* HfO2/SiO2 on strained Si0.75Ge0.25(001) with the in-plane lattice constant of Si, Si atom (bonded to 2 H at 1.48 to 1.49 Å, 1 O at 1.64 Å and 1 Ge at 2.39 Å; bonded to the added H; 0.1 Å into the amorphous SiO2 from the Si0.75Ge0.25/SiO2 interface at the channel's lower face) at interstitial H (charge +1; 1.4 Å into the amorphous SiO2 from the Si0.75Ge0.25/SiO2 interface at the channel's lower face) in a stack: r²SCAN ΔSCF on HSE06 geometries (remark: atoms' shifts narrowly missed their lab check; one small model of the interface; the alloy is an ordered stand-in; not converged with the cell's size; the frozen core made Si's shifts 12% too large in test molecules) Si 2p core-level shift relative to the same atom in the defect-free structure 0.24 eV
* MgO in Fm-3m, Pd on Mg's site, charge -1, spin 1/2, about D4h symmetry, nucleus: Mg with 6 O at 1.92 to 2.13 Å, 4.3 Å from the atom with the most spin, mean of 2 alike: PBEsol on HSE06 geometries (remark: the isotropic part lacks core polarization) isotropic hyperfine constant a(²⁵Mg) 0.56 MHz, anisotropic ²⁵Mg hyperfine coupling constant b (A∥ = a + 2b) -0.03 MHz